Task: estimate the r²SCAN+SOC result for Sc4SnTe3 (Pm-3m).
Answer: density of states within about 0.2 eV of the Fermi energy 0.468 states/eV per atom

Task: estimate the r²SCAN result for NbNi5Pd3 (Imm2).
Answer: density of states within about 0.2 eV of the Fermi energy 0.883 states/eV per atom, spin polarization P close to the Fermi level -58.13 % and maximum local spin moment 0.641 Bohr magnetons

Q: What does HSE give for Co2Ag (I4/mmm)?
A: The density of states within about 0.2 eV of the Fermi energy is 0.355 states/eV per atom, the spin polarization P close to the Fermi level is -41.89 % and the maximum local spin moment is 2.026 Bohr magnetons.

Task: estimate the revTPSS result for Ru5Au (P4/mmm) (on the lattice of Pt5Au).
Answer: density of states within about 0.2 eV of the Fermi energy 1.259 states/eV per atom

Task: estimate the HSE result for Au2SnSb2 (R-3m) (+1.5% biaxial strain in the (0001) plane).
Answer: density of states within about 0.2 eV of the Fermi energy 0.400 states/eV per atom, ΔE vs. the undeformed cell 1.815 meV per atom and average in-plane normal stress (+ tensile, − compressive) 0.772 GPa

Q: What does GGA-PBEsol give for hcp Pt (P63/mmc)?
A: The density of states within about 0.2 eV of the Fermi energy is 1.796 states/eV per atom.

Task: estimate the MS2 result for Nb2MoSe4Te2 (P3m1).
Answer: density of states within about 0.2 eV of the Fermi energy 0.789 states/eV per atom

Q: What does PBEsol+SOC give for Ni6InSb (P4/mmm)?
A: The density of states within about 0.2 eV of the Fermi energy is 0.711 states/eV per atom.

Task: estimate the optPBE-vdW result for La4Ga3Sn (Pmm2).
Answer: density of states within about 0.2 eV of the Fermi energy 1.041 states/eV per atom

Task: estimate the HSE03 result for Co2PdAl4 (Imm2).
Answer: density of states within about 0.2 eV of the Fermi energy 0.359 states/eV per atom

Task: estimate the optB88-vdW result for Ti2Se3 (R-3m).
Answer: density of states within about 0.2 eV of the Fermi energy 1.097 states/eV per atom

Task: estimate the HSE result for Pd5TlSb (P4/mmm).
Answer: density of states within about 0.2 eV of the Fermi energy 0.141 states/eV per atom

Q: What does AM05 give for CeV2 (P6/mmm) (on the lattice of LuV2)?
A: The density of states within about 0.2 eV of the Fermi energy is 2.397 states/eV per atom, the average electron speed at the Fermi level is 1.944 10⁵ m/s, the spin polarization P close to the Fermi level is 9.22 % and the maximum local spin moment is 0.243 Bohr magnetons.

Q: What does HLE17 give for Ti2SnSe6 (P-31m)?
A: The density of states within about 0.2 eV of the Fermi energy is 0.235 states/eV per atom.

Task: estimate the r²SCAN result for Ba2CoAu (R3m) (on the lattice of Ba2IrAu).
Answer: density of states within about 0.2 eV of the Fermi energy 1.507 states/eV per atom, spin polarization P close to the Fermi level -55.88 % and maximum local spin moment 1.837 Bohr magnetons

In the lab, Fe3Ga (Fm-3m) shows an ordered moment of 1.5 μB (for Fe, 298 K, site A).
Q: What does HSE give for D019 Fe3Ga (P63/mmc) (spins parallel)?
A: The density of states within about 0.2 eV of the Fermi energy is 0.367 states/eV per atom, the spin polarization P close to the Fermi level is -42.70 % and the maximum local spin moment is 2.853 Bohr magnetons.

Q: What does GGA-PBEsol give for MgLaNi2Ga2 (P-3m1) (+1.6% biaxial strain in the (0001) plane)?
A: The density of states within about 0.2 eV of the Fermi energy is 0.646 states/eV per atom, the ΔE vs. the undeformed cell is 5.089 meV per atom and the average in-plane normal stress (+ tensile, − compressive) is 3.107 GPa.

Q: What does HSE give for Nb4W2CoAg (R-3m) (on the lattice of Nb4W2CoCu)?
A: The density of states within about 0.2 eV of the Fermi energy is 0.487 states/eV per atom, the spin polarization P close to the Fermi level is 14.77 % and the maximum local spin moment is 1.909 Bohr magnetons.

Q: What does MS0 give for Ni3IrPt4 (I4/mmm)?
A: The density of states within about 0.2 eV of the Fermi energy is 0.696 states/eV per atom, the spin polarization P close to the Fermi level is -14.85 % and the maximum local spin moment is 1.151 Bohr magnetons.

Q: What does HSE06+D3(BJ) give for TiSTe (P3m1)?
A: The density of states within about 0.2 eV of the Fermi energy is 0.200 states/eV per atom.

Task: estimate the vdW-DF-cx result for Ni5Au2Sn (I4/mmm).
Answer: density of states within about 0.2 eV of the Fermi energy 0.962 states/eV per atom

Q: What does r²SCAN+SOC give for Au3Mg (I4/mmm)?
A: The density of states within about 0.2 eV of the Fermi energy is 0.293 states/eV per atom and the average electron speed at the Fermi level is 11.29 10⁵ m/s.

Task: estimate the GGA-PBEsol result for Pt5InAl4 (P4/mmm).
Answer: density of states within about 0.2 eV of the Fermi energy 0.302 states/eV per atom

Task: estimate the LDA (VWN) result for Mg6SnAl (P4/mmm) (+1.5% biaxial strain in the (100) plane).
Answer: density of states within about 0.2 eV of the Fermi energy 0.426 states/eV per atom